At the r²SCAN level, MgPdCuAu (F-43m, #216) shows a real part of the dielectric function at 633 nm of -9.8 and an absorptive part ε2 of the complex permittivity for 633 nm light of 8.2.